When w-GaN:Er with Er at 50% of cation sites (stress-free, one quasi-random Ga24Er24N48 cell) is calculated with DFT-PBEsol (remark: not checked against measurements), the longitudinal sound speed along c at open circuit is 5.02 km/s.
We ran ωB97X-D3(BJ) on gaseous InI2⁺ (singlet, cation of: indium diiodide) and found that its In-I distance (center to ligand) is 2.504 Å and its I-In-I angle is 180 degrees.
We ran B2GP-PLYP-D3(BJ)//ωB97X-D3(BJ) on the gas-phase dissociative electron attachment e⁻ + TeO3 → TeO2 + O⁻ (remark: not checked against measurements) and found that its thermochemical threshold energy at 0 K is 0.35 eV.
We ran ωB97M-V//ωB97X-D3(BJ) on dissociative electron ionisation of an isolated CH3CF3 molecule giving neutral CF3CH2, H⁺ and 2 outgoing electrons (parent molecule: 1,1,1-trifluoroethane) and found that its thermochemical threshold energy at 0 K is 17.95 eV.